Computed values

Task: estimate the r²SCAN result for hexagonal TiB2.
Answer: shear elastic modulus 266 GPa and modulus of elasticity in tension 596 GPa
In experiments on it, the shear modulus is 230 GPa (300 K) and the Young's modulus is 530 GPa (ceramic, 298 K, approximate, sonic velocity).

Task: estimate the r²SCAN result for Hf2NbMn8Al in P3m1, trigonal.
Answer: shear elastic modulus 80 GPa and modulus of elasticity in tension 184 GPa

Q: What does r2SCAN+U give for Cu2As2O7 in C2/m, monoclinic?
A: The shear elastic modulus is 37 GPa and the modulus of elasticity in tension is 99 GPa.

Task: estimate the r²SCAN result for Mn3Si in I-4, tetragonal.
Answer: shear elastic modulus 69 GPa and modulus of elasticity in tension 162 GPa

Task: estimate the r2SCAN+rVV10 result for Pd4BiAs3 in Imm2, orthorhombic.
Answer: shear elastic modulus 29 GPa and modulus of elasticity in tension 82 GPa

Q: What does r²SCAN give for Y4Mg3Sn in R-3m, rhombohedral?
A: The shear elastic modulus is 31 GPa and the modulus of elasticity in tension is 78 GPa.

Task: estimate the r2SCAN+rVV10 result for MgHg2ZnTe4 in I-4, tetragonal.
Answer: shear elastic modulus 15 GPa and modulus of elasticity in tension 41 GPa

Task: estimate the r²SCAN result for Ti3Ta2C4 in C2/m.
Answer: shear elastic modulus 156 GPa and modulus of elasticity in tension 382 GPa

Q: What does r²SCAN give for Ta2Co in I4/mcm, tetragonal?
A: The shear elastic modulus is 82 GPa and the modulus of elasticity in tension is 221 GPa.

Q: What does r2SCAN+rVV10 give for Sr5CrN5 in C2/m, monoclinic?
A: The shear elastic modulus is 28 GPa and the modulus of elasticity in tension is 70 GPa.

Task: estimate the r2SCAN+rVV10 result for RbAlO2 in Fd-3m, cubic.
Answer: shear elastic modulus 47 GPa and modulus of elasticity in tension 122 GPa

Q: What does r2SCAN+U give for kagome-staircase Ni3V2O8?
A: The shear elastic modulus is 71 GPa and the modulus of elasticity in tension is 182 GPa.